With PBEsol, we obtain for the neutral Sr_Ac defect in tetragonal Ac2SrS2H4 [I4/mmm] (45-atom cell, μi = μi(pure element)) (remark: doubtful) a defect formation enthalpy ΔHf of 2.08 eV.